Calculated properties

| crystal | symmetry | case | theory | remark | result |
|---|---|---|---|---|---|
| IrCo2Ni | P4/mmm | at 4 GPa | PBEsol | - | density of states within about 0.2 eV of the Fermi energy 1.472 states/eV per atom; average Fermi velocity 2.624 10⁵ m/s; electron spin polarization in an energy window around E_F -35.70 %; largest single-site spin moment (m_max) 1.627 μ_B |
| NaBiTe2 | I41/amd | - | MACE-MPA-0 (machine-learned potential) | - | ΔE_f -0.52 eV atom⁻¹ |
| Co2Ge (cobalt germanide) | #62 | under biaxial strain of +2% in the (010) plane | PBE | - | density of states within about 0.4 eV of the Fermi energy 1.054 states/eV per atom; electron spin polarization in an energy window around E_F -23.31 %; largest single-site spin moment (m_max) 0.624 μ_B |
| MgLaYO4 (magnesium lanthanum yttrium oxide) | #107 | at a pressure of 4 GPa | PBEsol | - | electron band mass 0.52 mₑ |
| MoSe2 (molybdenum selenide) | - | nanosheet, -0.5% uniaxial strain along the shortest lattice vector | PET-MAD-S 1.6 (machine-learned potential) | - | lowest zone-center optical phonon frequency (negative if imaginary) 155.5 1/cm |
| Li2PtC2 | P-3m1 | +0.5% uniaxial strain along [11-20] | RPBE | - | computed band gap 0.00 eV |
| SnGeSi6 | #1 | - | PBEsol | - | computed band gap 0.21 eV |
| BiSbO4 | #65 | - | PBE | - | ΔE_f -1.27 eV atom⁻¹ |
| La4Y2O9 (lanthanum yttrium oxide) | #12 | under biaxial strain of +2% in the (001) plane | PBE | doubtful | electron band mass 1.44 mₑ |
| ferroelectric LiNbO3 | R3c | at 6 GPa | r2SCAN | - | hole effective mass (harmonic mean over directions) 1.661 mₑ |
| NbWS2Se2 | P3m1 | - | PBE+D3(BJ) | - | density of states within about 0.2 eV of the Fermi energy 0.465 states/eV per atom |
| SiSn2GeO8 | #35 | - | r2SCAN | - | ρ_calc 6.285 g/cm3; mean nearest-neighbour (NN) spacing 1.870 Å; cell parameter a 6.393 Å; lattice parameter b 6.411 Å; cell parameter along the c axis 6.010 Å; mean bond length between the Si site and its 6 nearest neighbours 1.820 Å |